Br trapped at a vacancy of Si in CoSi (P213) (Br next to 7 Co and 6 Si, including the vacancy's formation, Br taken from HBr with release of H2, removed Si referred to the pure element) was studied in RPBE on rescaled r²SCAN geometries (remark: not checked against measurements), where its E_sol (no ZPE) equals 5.84 eV and its ZPE-corrected solution energy (ZPE from r2SCAN) equals 5.85 eV.

the reaction MoO2I2* → MoO2I* + I* on Mo(321) precovered with 5.4 Al per nm² (1.11 nm² cell) was studied in harmonic transition-state theory on RPBE//rev-vdW-DF2 (remark: may be too fast, as any rise to the separated fragments isn't counted), where its log10 of the reaction probability per gas-surface collision at 300 °C equals 0.0.